[PBEsol] Ni2PdCd4 (#139): cell volume per atom = 15.9 Å³ per atom
[HSE06] GaSbO4 (#12): cell volume per atom = 12.4 Å³ per atom
[r²SCAN] HfC (#194): cell volume per atom = 13.1 Å³ per atom
[HSE06] Mg2AlIn3Te8 (#5): cell volume per atom = 35.2 Å³ per atom